DFT results

| Crystal | Space group | Case | Functional | Remark | Result |
|---|---|---|---|---|---|
| Cu$_4$Ni$_2$Y | I4/mmm, #139 | keeping the YNi$_2$Zn$_4$ lattice | r2SCAN | - | phonon-induced electrical resistivity in the c direction at room temperature 34.16 μΩ·cm; e-ph coupling constant 0.241; electronic mean free path ℓ at room temperature 9.111 nm |
| CaPdP | P63/mmc | - | PBEsol | doubtful | phonon-induced electrical resistivity in the c direction at room temperature 233.0 μΩ·cm |
| BaMgZn | P4/nmm, #129 | keeping the BaMgAu lattice | PBEsol | doubtful | phonon-induced electrical resistivity in the c direction at room temperature 130.9 μΩ·cm |
| Sc4InN2S | P-6m2 | - | r2SCAN | - | phonon-induced electrical resistivity in the c direction at room temperature 283.1 μΩ·cm; e-ph coupling constant 0.333; electronic mean free path ℓ at room temperature 6.258 nm |
| TiTa2Ru5Al2 | P4/mmm | - | PBEsol | doubtful | phonon-induced electrical resistivity in the c direction at room temperature 36.58 μΩ·cm |
| HfN$_6$Nb$_3$Ta$_2$ | P$\bar{6}$m2, #187 | - | r2SCAN | doubtful | phonon-induced electrical resistivity in the c direction at room temperature 66.07 μΩ·cm |